Calculated properties

hybrid DFT (HSE06) run on Ta3WMn2 (No. 123) (remark: doubtful: it includes the strain energy of another functional's geometry) finished: enthalpy of formation = 0.3 eV atom⁻¹
rVV10 run on AlGaS2I2 (No. 7) finished: enthalpy of formation = -1.0 eV atom⁻¹
MACE-MPA-0 (machine-learned potential) run on Y3Pt2AuZn3 (No. 189) finished: enthalpy of formation = -0.9 eV atom⁻¹
r²SCAN+rVV10 run on NaLi2Rh3S6 (R-3) (remark: doubtful: it includes the strain energy of another functional's geometry) finished: enthalpy of formation = -1.0 eV atom⁻¹